{"compound": "reaction Mo(acac)3(g) + 9 HCOOH(g) → Mo(s) + 24 CO(g) + 39/2 H2(g)", "system": "acac: acetylacetonate", "method": "RPBE//rev-vdW-DF2", "remark": "this method missed its lab check, putting depositions too far uphill", "reaction energy (electronic) [eV]": 27.70, "Gibbs reaction energy at 200 °C, all gases at 1 bar each [eV]": 0.07, "Gibbs reaction energy at 300 °C, all gases at 1 bar each [eV]": -4.60, "Gibbs reaction energy at 400 °C, all gases at 1 bar each [eV]": -9.28}
{"compound": "reaction Ru(tmm)(CO)3(g) + 11/3 O3(g) → Ru(s) + 4 CO2(g) + 3 CO(g) + 3 H2O(g)", "system": "tmm: trimethylenemethane", "method": "rev-vdW-DF2", "remark": "this method missed its lab check, putting depositions too far uphill", "reaction energy (electronic) [eV]": -25.57, "Gibbs reaction energy at 200 °C, all gases at 1 bar each [eV]": -29.15, "Gibbs reaction energy at 300 °C, all gases at 1 bar each [eV]": -29.90, "Gibbs reaction energy at 400 °C, all gases at 1 bar each [eV]": -30.64}